Simulation summary

## ordered CGe0.5Si2.5 (P3m1)
r2SCAN-L results
volume per atom: 15.0 Å^3/atom

## Al2As3BiGa2 (R3m)
r²SCAN results
volume per atom: 24.9 Å^3/atom